Al₅W (P6₃22, #182), vacancy-C pair (V_Al–Cᵢ), vacant Al 2b site by r2SCAN meta-GGA (remark: not checked against measurements) → defect formation energy relative to the lowest-energy C site at the Al-rich limit where a native defect becomes spontaneous 1.42 eV, defect formation energy relative to the lowest-energy C site at the W-rich limit where a native defect becomes spontaneous 0.89 eV, ΔE_f relative to the most stable C site (midpoint chemical potentials) 1.16 eV